Calculated properties

Q: What does HSE06 give for indium-doped HfO2 in the polar Pca2_1 phase, In on 12.5% of cation sites with compensating V_O on 3.12% of O sites (stress-free, one Hf28In4O62 SQS, monodomain, 1 = long axis, 3 = polarization direction with fluorite as the nonpolar reference) (remark: not checked against measurements)?
A: The stress-form piezoelectric constant (e33) is -1.15 C/m², the stress-form piezoelectric constant (e31) is -1.70 C/m², the stress-form piezoelectric constant (e32) is -1.14 C/m², the stress-form piezoelectric constant (e15) is -0.21 C/m² and the stress-form piezoelectric constant (e24) is 0.51 C/m².

Task: estimate the PBEsol result for the band of the umbrella of SiH3 bonded to Si (one mode per cell) at the reacting site after the step SiH4(g) → SiH3* + H* (at the two atoms of one dimer (bare Si and bare Si)) on clean Si0.5Ge0.5(001)-2×1 (supercell cross-section 2.5 nm²) (remark: not checked against measurements; the product may have lower forms; rough, from few k-points).
Answer: in-plane infrared intensity I_x + I_y per cell 170 km/mol

Q: What does r²SCAN+rVV10 give for the reaction O-H* + Si2Cl6 → O-SiCl3* + SiHCl3 (first ligand exchange; SiCl3 = trichlorosilyl) on α-cristobalite SiO2(101) with 4.9 single silanols per nm² (1.63 nm² cell)?
A: The position of the slab's highest filled level on the vacuum scale prior to the reaction step is -8.31 eV, the slab LUMO energy relative to vacuum before the reaction step is -1.59 eV, the Δμ_⊥ per cell (TS minus unreacted surface, positive toward vacuum) is -0.37 e Å and the Hirshfeld partial charge of the reacting O at the TS is -0.17 e.

Q: What does dielectric-dependent range-separated hybrid r²SCAN give for a vacancy of Si in free-standing monolayer MoSi2N4 (remark: a further charge may be stable)?
A: The lowest-energy charge state for a mid-gap Fermi level is -1 e, the largest stable q (signed) is 0.00 e and the lower end of the range of stable charges is -2 e.

Task: estimate the PBEsol on rescaled r²SCAN cells result for amorphous NbN (without spin) (remark: not checked against measurements; a learned potential made the glass).
Answer: ρ_m 7.61 g/cm3

Q: What does rev-vdW-DF2 give for SiI2 adsorbed on Ru/Si-terminated CsCl-type RuSi(110) (remark: some starts fell apart, so it may be short-lived)?
A: The ΔE_ZPE,ads is 0.02 eV, the total net Bader charge summed over the adsorbate atoms is 0.05 e, the work function shift on adsorption at 1 adsorbate per 0.97 nm² is -0.21 eV and the top harmonic vibrational frequency of the adsorbed species is 268 cm-1.

Q: What does HSE06-D3(BJ)//r²SCAN+rVV10 give for the reaction In(CH3)3(g) → In(CH3)2* + CH3* (dissociative adsorption) at two atoms of one trimer (bare As and bare As) on clean GaAs(111)B-(2×2) surface (periodic surface cell, 1.66 nm²) (remark: not checked against measurements)?
A: The adsorption energy before reaction (negative if bound) is -0.77 eV and the best-site reaction energy, separated reactants to product (best of the sites found) is -1.48 eV.

Q: What does r²SCAN+rVV10 give for single-atom Sr on a free-standing graphene monolayer with a 4-atom vacancy (central C + 3 first neighbours) (as-landed position, N_sheet = 68 with PBC)?
A: The vacuum level on the atom's side minus Fermi level is 3.11 eV.

Q: What does r²SCAN give for Au(Ga) in GaP (total magnetization (μB): 3 for q = +1, 2 for q = 0) (remark: the spin is unsure; a lower electronic state was found; one charge would lose its carrier to a band; such barriers missed their lab check, and real ones can be far lower)?
A: The classical activation energy for hole capture at charge 0, from the CC diagram is 0.05 eV and the activation barrier for capture of a hole at charge 0, Marcus model is 0.05 eV.

Q: What does r²SCAN give for Si3Ge:Bi (P-4m2, 12.5% of Ge sites, [Bi] = 1.5×10²¹ cm⁻³) (ordered alloy, periodic dopants in charge state q = 0, undoped lattice parameters from r2SCAN, w/o SOC) (remark: the same calculation in HSE06 missed its lab check; the sampled k-points may miss some valleys)?
A: The optical effective mass of the conduction electrons is 0.446 m0 and the bare plasma frequency ω_p is 2.16 eV.

Task: estimate the LDA on PBEsol geometries result for randomly placed Si atoms on Ta sites in Ta2N [P-3m1] (3.0 per 100 lattice sites, or 5% of the Ta sites) (remark: many defects may have changed form on relaxing).
Answer: electronic density of states at the Fermi energy, N(E_F) 0.38 states/(eV atom)

Q: What does PBEsol give for cubic Fe [Im-3m, cubic] (under [100] uniaxial tensile stress)?
A: The lateral strain normal to both the tensile axis and [010] at 15% elongation is -4.9 %, the lateral strain normal to both the tensile axis and [010] at 16.2% elongation is -5.3 %, the lateral strain normal to both the tensile axis and [010] at 17.5% elongation is -5.7 %, the lateral strain normal to both the tensile axis and [010] at 18.6% elongation is -6.0 %, the lateral strain normal to both the tensile axis and [010] at 20% elongation is -6.5 % and the lateral strain normal to both the tensile axis and [010] at 22.5% elongation is -7.3 %.